Computed values

Compound, Space group, Method, Result
lithium lanthanum osmium oxide (LiLa2OsO6), P21/c, r2SCAN shifted to the HSE06 gap, long-wavelength refractive index 2.23; optical permittivity ε_opt 4.99; real refractive index (589 nm) 2.35; Δn(λ → ∞) 0.055; Δn(589 nm) 0.102; lowest photon energy with direct absorption coefficient α_dir ≥ 1 μm⁻¹ 2.69 eV
Pb4SeCl6, Cm, r2SCAN+rVV10 shifted to the HSE06 gap, long-wavelength refractive index 2.39; optical permittivity ε_opt 5.71; real refractive index (589 nm) 2.54; Δn(λ → ∞) 0.053; Δn(589 nm) 0.068; νd 12